Simulation summary

At the r²SCAN level, the Zn(i) defect in zincblende SiC (charge +2) shows an onsite force constant Φii of the zinc atom along any direction of 21.0 eV/Å².
At the r²SCAN level, Zn on Si's site in zinc-blende GeSi (F-43m) (ordered model, charge -2) shows an onsite force constant Φii of the zinc atom along any direction of 9.0 eV/Å².